Calculated properties

Ag2KPTe4 in I-42m was studied in PBEsol, where its formation enthalpy equals -0.15 eV per atom.